Simulation summary

α-cristobalite SiO2(101) with 4.9 single silanols per nm², C atom (in a molecule with no bond to the surface; bonded to 3 H and N; one of 2 alike) of intact adsorbed SiMe3(NMe2), coverage 0.61 per nm² by r²SCAN ΔSCF on r²SCAN+rVV10 geometries (remark: not checked against measurements) -> core-level C 1s binding-energy shift (relative to C bonded to 3 H and N in gaseous SiMe3(NMe2)) 0.05 eV, initial-state part of the C 1s shift (relative to C bonded to 3 H and N in gaseous SiMe3(NMe2)) 0.76 eV, final-state (screening) part of the C 1s shift (relative to C bonded to 3 H and N in gaseous SiMe3(NMe2)) -0.71 eV